Compound & System & Functional & Remark & Zn 1s binding energy shift without final-state effects, relative to the Zn average in the defect-free film [eV] & Initial-state contribution to the Zn 1s binding energy shift, referenced to the same atom with no defect present [eV] \\
\hline
amorphous InGaZnO4 with a low mass density of 5.24 g cm⁻³ & Zn atom (bonded to 5 O; 3.82 Å from the defect) at an O vacancy holding one H (charge -1; as H on metal; the missing O was bonded to 2 In and 1 Ga; nearest metals In at 1.6 Å, In at 2.0 Å, In at 2.9 Å, In at 3.5 Å and Ga at 3.5 Å) & r2SCAN meta-GGA & not checked against measurements; a learned potential made the glass; metals trap two of the electrons, and in HSE06 such forms are almost never as stable as charge +1; without the cell's charged background, about 0.2 eV higher per unit of positive charge; with the core hole its sign may differ & 0.13 & 0.12 \\